single ruthenium adatom at an A-type step, with its square microfacet, on Ag(111) by RPBE (remark: the adatom is metastable, as it's lower once it enters or rearranges the surface) → total-energy difference, adatom at the base of the step minus adatom on the terrace -0.709 eV
single Mo adatom at an Zn-substituted close-packed step of Mo(110), with every second edge atom replaced by Zn by r2SCAN+rVV10 (remark: the adatom is metastable, as it's lower once it enters or rearranges the surface; the slab's magnetism may be an artefact; the added element's arrangement is assumed) → total-energy difference, adatom at the base of the step minus adatom on the terrace -0.672 eV